First-principles data

According to r²SCAN with a full core hole, an O atom (neighbours Zn at 1.93 Å (which has 4 O), Zn at 1.99 Å (5 O), Zn at 2.03 Å (6 O), In at 2.09 Å (5 O)) in melt-quenched amorphous InGaZnO4 (quench rate 270 K/ps) (melt-quench model no. 7, without defects, 1 eV smearing, energy calibration from the experimental ZnO peak position) (remark: such values missed their lab check; a learned potential made the glass) has an onset of the O K-edge absorption (where the cross-section reaches 0.25 Mb) of 531.60 eV, a centroid of the O K-edge absorption (over 528 to 548 eV) of 538.83 eV, a peak energy of the O K-edge absorption (1st of 3 peaks) of 535.0 eV, a peak energy of the O K-edge absorption (2nd of 3 peaks) of 536.9 eV and a peak energy of the O K-edge absorption (3rd of 3 peaks) of 541.3 eV.
According to r²SCAN with a full core hole, an O atom (neighbours Ga at 1.84 Å (which has 4 O), Zn at 2.03 Å (4 O), In at 2.07 Å (5 O)) in a-InGaZnO (In:Ga:Zn = 1:4:1) (melt-quench model no. 6, without defects, 1 eV smearing, energy calibration from the experimental ZnO peak position) (remark: such values missed their lab check; a learned potential made the glass) has an onset of the O K-edge absorption (where the cross-section reaches 0.25 Mb) of 531.77 eV, a centroid of the O K-edge absorption (over 528 to 548 eV) of 538.45 eV, a peak energy of the O K-edge absorption (1st of 4 peaks) of 533.2 eV, a peak energy of the O K-edge absorption (2nd of 4 peaks) of 536.9 eV, a peak energy of the O K-edge absorption (3rd of 4 peaks) of 538.8 eV and a peak energy of the O K-edge absorption (4th of 4 peaks) of 545.0 eV.